Calculated properties

crystal	functional	remark	result
P-3m1 Ti2O(0001) on P-3m1 Nd2O3(0001)	r2SCAN+rVV10 with HSE06 band edges	this method failed a lab check: a barrier's change between two metals on one substrate; 4f levels left out	φ_Bn 1.02 eV; φ_Bp 4.25 eV
film of D0a Cu3Al(100) on cubic PbSe(111)	r2SCAN+rVV10	-	shortest interatomic distance across the interface 2.77 Å; interface dipole barrier 0.90 eV